formula & system & theory & distance between the Mo and F atoms of the bond being broken [Å] & Mo–F Mayer BO (bond being broken) & d(Si–Si) of the breaking bond [Å] & Si-Si Mayer bond order (breaking bond) & d(Mo–Si) of the forming bond [Å] & Mayer's bond order for the nascent molybdenum-silicon bond \\
\hline
gas-phase silyl-transfer TS leading from the reactants MoO2F2 and Si2Cl6 to the products MoO2(SiCl3)F and SiCl3F & via the spin-singlet route & ωB97X-D3(BJ) & 2.28 & 0.21 & 2.69 & 0.46 & 2.90 & 0.42 \\